[r2SCAN+rVV10] SrTaCu2As3 in C2: magnetization M = 0.0 μ_B/atom
[r²SCAN] CsClO4 in P4/nmm: magnetization M = 0.0 μ_B/atom
[r²SCAN] CuTiS2 in P3m1: maximum local moment m_max = 0.78 μ_B, magnetization = 0.17 T, spin polarization ratio at the Fermi energy (absolute value) = 100 %, energy of the lowest non-ferromagnetic order relative to the ferromagnetic state = 6 meV per magnetic atom
[r²SCAN] α-LiIO3: magnetization M = 0.0 μ_B/atom
[r²SCAN] AuGaHfO3 in C2/c: theoretical E_gap = 0.3 eV
[r²SCAN] CaCo2B2N in I4/mmm: ρ_calc = 5.17 g/cc, decomposition energy ΔEd (compound minus competing phases) = 75 meV atom⁻¹, cohesive energy (E_coh) = 5.40 eV/atom, DOS at EF = 0.38 per eV per atom
[r2SCAN+U+rVV10] TiCO3 in R-3c: formation energy from the elements = -2.0 eV/atom
[r²SCAN] La2ScN3 in P1: ρ_calc = 6.12 g/cc, decomposition energy ΔEd (compound minus competing phases) = 81 meV atom⁻¹, cohesive energy (E_coh) = 6.04 eV/atom